CaNi2P2 (space group I4/mmm); r2SCAN; lowest plasmon: 16.59 eV; width of hyperbolic range: 0.00 eV